Q: What does r2SCAN+SOC give for holes in LaBO3 [Pnma]?
A: The Seebeck coefficient at 600 K (doping 1e+18 per cm³) is 771 μV/K, the Seebeck coefficient at 600 K (doping 1e+19 per cm³) is 573 μV/K, the Seebeck coefficient at 600 K (doping 1e+20 per cm³) is 374 μV/K and the Seebeck coefficient at 600 K (doping 1e+21 per cm³) is 175 μV/K.

Q: What does r2SCAN+SOC give for electron carriers in tetragonal Ga2TeS4 [No. 87]?
A: The Seebeck coefficient at 900 K (doping 1e+18 per cm³) is -740 μV/K, the Seebeck coefficient at 900 K (doping 1e+19 per cm³) is -542 μV/K, the Seebeck coefficient at 900 K (doping 1e+20 per cm³) is -345 μV/K and the Seebeck coefficient at 900 K (doping 1e+21 per cm³) is -157 μV/K.

Task: estimate the DFT-r2SCAN result for Ta3Se4 [P63/m] (remark: without LO-TO splitting).
Answer: highest zone-center phonon 262 cm-1

Task: estimate the DFT-r2SCAN result for monoclinic WLa2BaO7 [No. 14] (at 600 K).
Answer: frequency below which heat is carried (50%) 41 cm-1 and frequency below which heat is carried (90%) 133 cm-1